First-principles data

Task: estimate the r2SCAN+rVV10 result for Ti2WAl5 (space group #25).
Answer: V/N 15.4 Å³/atom

Q: What does GGA-PBEsol give for HgMg3Se4 (space group P-43m)?
A: The mean high-frequency relative permittivity is 6.112, the orientationally averaged refractive index in the long-wavelength limit is 2.472 and the birefringence (ne − no) is 0.000.

Task: estimate the r2SCAN meta-GGA result for Rb2Na2TiTe4 (space group #21).
Answer: hole eff. mass (directional harmonic avg.) 0.924 m_0 and frequency of the highest optical mode at Γ in the computed cell 288.1 cm⁻¹

Task: estimate the WC result for TiTa2AlC2 (space group P63/mmc).
Answer: density of electronic states g(E) within roughly 0.4 eV on either side of the Fermi level 0.285 states/eV per atom

Q: What does PET-MAD-S 1.6+D3(BJ) (machine-learned potential) give for HfSn2S5Se (space group Cm) (-4.5% uniaxial strain along [001])?
A: The V/N is 23.0 Å³/atom.

Q: What does r2SCAN+D3(BJ) give for Hf2TiS6 (space group #148)?
A: The heat of formation is -1.78 eV atom⁻¹.

Task: estimate the PBEsol+DMFT result for ScMoSnN (space group P63mc).
Answer: max. long-lived d moment (PM state) 0.115 μB, largest instantaneous d-electron local moment 1.740 μB and quasiparticle mass renormalization 1.101

Q: What does r2SCAN meta-GGA give for Ca4PtPd (space group #12)?
A: The B0 is 23 GPa.

Task: estimate the LAK result for MgTe (space group Fm-3m) (+1.5% biaxial strain in the (111) plane).
Answer: strain energy 4.048 meV/atom and direction-averaged in-plane stress σip (positive for tension) 1.528 GPa

Task: estimate the r2SCAN meta-GGA result for Mg2PtAg (space group #225).
Answer: heat of formation -0.58 eV atom⁻¹

Q: What does HSE06 hybrid DFT give for KSbO2 (space group #15)?
A: The frequency of the highest optical mode at Γ in the computed cell is 631.5 cm⁻¹.

Task: estimate the r2SCAN+rVV10 result for HfNb2Se5Te (space group Cm).
Answer: density of electronic states g(E) within roughly 0.2 eV on either side of the Fermi level 0.534 states/eV per atom

Task: estimate the rev-vdW-DF2 result for Sb2S2Te (space group R-3m).
Answer: B0 35 GPa

Q: What does PET-OMat-S (machine-learned potential) give for CaAgBi (space group #216) (remark: without LO-TO splitting)?
A: The maximum zone-center phonon frequency (no LO-TO splitting) is 156 cm⁻¹.

Q: What does GGA-PBEsol give for pyrite-type SiN2 (ε_biax = -1.2% in the (001) plane)?
A: The strain energy is 5.704 meV/atom and the direction-averaged in-plane stress σip (positive for tension) is -10.72 GPa.

Task: estimate the MVS result for Sc2O2S (scandium oxysulfide) (space group #164).
Answer: hole eff. mass (directional harmonic avg.) 0.745 m_0

Task: estimate the PBEsol+D3(BJ) result for KLaSSe (space group R3m).
Answer: V/N 28.4 Å³/atom

Task: estimate the HSE06 hybrid DFT result for GaAl6N4As3 (space group #160) (remark: doubtful: it includes the strain energy of another functional's geometry).
Answer: heat of formation -0.53 eV atom⁻¹

Task: estimate the GGA-PBEsol result for PbZn3TeSe2S (space group Pm).
Answer: static dielectric constant ε0 13.3

Q: What does GGA-PBEsol give for NbCoSi2 (space group #129)?
A: The lowest zone-center optical phonon frequency (negative if imaginary) is 145.7 cm⁻¹.

Q: What does GGA-PBEsol give for ilmenite-type magnesium titanate (under uniaxial strain of -3.6% in the [1-100] direction, other dimensions fixed)?
A: The strain energy is 14.29 meV/atom and the uniaxial stress σ (positive in tension) is -12.77 GPa.

Task: estimate the PET-MAD-S 1.6 (machine-learned potential) result for La2Cu3Ge (space group #25).
Answer: V/N 21.5 Å³/atom

Q: What does PET-OMAD-S (machine-learned potential) give for Si2S3O (space group C2)?
A: The V/N is 20.3 Å³/atom.

Q: What does HSE06 hybrid DFT give for V7Cr (space group #115)?
A: The computed band gap is 0.00 eV.